First-principles data

r2SCAN+rVV10 predicts that rhombohedral PbHgS2 (R3m) has a formation energy per atom of -0.4 eV per atom.

DFT (PBE) gives orthorhombic PtNiGe2 (Pmn21) (remark: doubtful: it includes the strain energy of another functional's geometry) a formation energy per atom of -0.4 eV per atom.